Simulation summary

With PBEsol ΔSCF on r²SCAN+rVV10 geometries, we obtain for a surface Ru atom (bonded to 9 Ru, and to N of the adsorbate; 1.2 Å below the adsorbate-free surface's top heavy atom) beside intact adsorbed tBuNH2 on Ru(0001), with a quarter layer of O in hcp hollows (2×2) (coverage 0.99 per nm²) (remark: its lab check passed, but had no case like this) a Ru 3d5/2 BE (vs. EF, one-point calibration to experiment) of 279.73 eV and a Ru 3d5/2 BE shift from the substrate signal of -0.26 eV.